DFT results

r2SCAN predicts that Ca12Mg5AuIr6O36 [P-1] (remark: the magnetic order is undecided) has a net magnetization of 0.05 μB/atom.